We ran r2SCAN+rVV10 on a single W adatom at a close-packed step of Cu(100) (remark: the adatom is metastable, as it's lower once it enters or rearranges the surface; functionals disagree on its spin) and found that its distance to the nearest Cu atom at the step's foot is 2.50 Å, its qB at the foot of the step is 0.32 e and its Hirshfeld local magnetic moment magnitude at the bottom of the step is 2.88 μB.